{"formula": "IrAgGe2", "sg": "Pmn21", "xc": "MACE-MPA-0 (machine-learned potential)", "volume [Å³/atom]": 17}
{"formula": "BaW4O12", "sg": "Im-3m", "case": "N substituting for O, 1 in 24", "xc": "GGA-PBEsol", "density of states within about 0.4 eV of the Fermi level [states/eV per atom]": 0.137}
{"formula": "VMo4Sn", "sg": "Cmmm", "xc": "r²SCAN", "mean distance from V to its 8 nearest neighbours [Å]": 2.727}
{"formula": "Ba2CuN2", "sg": "I4/mmm", "case": "(100) surface plane, thickness t = 8.0 Å", "xc": "GGA-PBEsol", "surface energy [J/m2]": 0.7}
{"formula": "YIrSn", "sg": "Pnma", "case": "(001) surface plane, thickness t = 8.0 Å", "xc": "GGA-PBEsol", "work function [eV]": 3.4}
{"formula": "LiAuP2", "sg": "C2/m", "xc": "PET-OMat-S (machine-learned potential)", "formation energy [eV/atom]": -0.4}
{"formula": "ordered Ga0.5Al0.5Bi", "sg": "R3m", "case": "Te_Bi center (next to 3 Al and 1 Ga), 1 out of 14", "xc": "DFT-LDA", "remark": "doubtful: it includes the strain energy of another functional's geometry", "substitution energy [eV]": -0.3}
{"formula": "Zr2Pt3Si4", "sg": "P21/c", "case": "Si_Pt^{0} center (7-fold site), periodic cell with 36 atoms", "xc": "r²SCAN", "mean outward shift of the defect site's first shell of neighbours [Å]": -0.005, "largest shift of a host atom [Å]": 0.182}
{"formula": "Pt2NiCu2Al7", "sg": "Cm", "case": "Au_Cu center (next to 8 Al), 12.5% Au-doped", "xc": "DFT-LDA", "density of states within about 0.4 eV of the Fermi level [states/eV per atom]": 0.408}
{"formula": "BaMg6AgAu3", "sg": "Amm2", "xc": "vdW-DF3-opt1", "density of states within about 0.4 eV of the Fermi level [states/eV per atom]": 0.498}
{"formula": "ScHfRhZn", "sg": "P4mm", "case": "Al_Zn center, 1 out of 8", "xc": "r²SCAN", "lattice constant a [Å]": 3.268, "lattice constant c [Å]": 6.602, "mean distance from the doped site to its 8 nearest neighbours [Å]": 2.895, "change in volume per atom [%]": 0.479}
{"formula": "ordered Cs0.2Rb0.8Br", "sg": "I4/mmm", "case": "(110) surface plane, thickness t = 13.9 Å", "xc": "SCAN+rVV10", "remark": "doubtful: it includes the strain energy of another functional's geometry", "surface energy [J/m2]": 0.1}
{"formula": "CSn2Pb", "sg": "Pmn21", "xc": "r²SCAN", "volume [Å³/atom]": 26}
{"formula": "PtTaNbS4Se2", "sg": "Cm", "xc": "r²SCAN+D3(BJ)", "formation energy [eV/atom]": -1.0}
{"formula": "ordered InSe0.75S0.25", "case": "nanosheet", "xc": "r²SCAN", "remark": "doubtful", "ionization potential [eV]": 6.3}
{"formula": "chalcopyrite MgSiP2", "sg": "I-42d", "case": "Re_Mg center, 10% Re-doped", "xc": "PBEsol+SOC", "net spin moment of the cell [μB]": 0.976, "largest spin moment on one atom [μB]": 0.390, "largest orbital moment on one atom, in size [μB]": 0.004}